Calculated properties

formula; space group; functional; shear elastic modulus [GPa]; Young's modulus (Y) [GPa]
TiCuAl2; P4/mmm; r2SCAN; 83; 205
Sc6Ni2Pd5Al16; I4/mmm; r2SCAN; 70; 177
Co2Pt9; C2/m; r2SCAN; 91; 242
SrYMgTaO6; Pc; r2SCAN; 83; 210
Ti36Si17BiN18; P-6m2; r2SCAN; 113; 283
Sr2CuGaO3S; P4/nmm; r2SCAN; 59; 148
CdAlSbSe; R3m; r2SCAN; 24; 62
Cs2Ba3Ag3Au15; R3m; r2SCAN+rVV10; 15; 39